Computed values

The non-dissociated basal ⟨a⟩ screw dislocation in indium nitride (InN) (#186) (Burgers vector 1/3⟨11-20⟩, line along ⟨11-20⟩, core structure: glide set, reconstructed with a double period, dipole array with cores 17 Å apart) was studied in DFT-r2SCAN (remark: not checked against measurements), where its prelogarithmic factor Kb²/4π equals 0.335 eV/Å and its excess volume per unit length of dislocation line equals 1.1 Å³/Å.